Computed values

[MACE-MPA-0 (machine-learned potential)] Li3AgI4 in Pc: bulk modulus = 15 GPa
[PET-OMat-S (machine-learned potential)] TiTaIrCo5 in Pmm2: bulk modulus = 212 GPa
[r2SCAN] MgHg3S2Se2 in R3m, on the lattice of MgCd3S2Se2: bulk modulus = 59 GPa
[PET-MAD-S 1.6+D3(BJ) (machine-learned potential)] Mg2HgZn2Te5 in I-4m2: bulk modulus = 42 GPa
[r2SCAN] Sc3TlC in Pm-3m: bulk modulus = 104 GPa
[SevenNet-l3i5 (machine-learned potential)] Ti3Cu2In3 in P-62m: bulk modulus = 92 GPa
[PBEsol] Na2CdSiSe3Te in Cm, at 0.5 GPa: bulk modulus = 31 GPa
[EAM (force field)] Ti5Co7 in P-3m1: bulk modulus = 147 GPa